Computed values

At the SCAN level, cubic perovskite potassium manganese chloride (under 4 GPa) shows a net moment of 0.00 μB per atom.
At the GGA-PBEsol level, Ta3MnIr4 (space group Cmmm) shows a net moment of 0.13 μB per atom.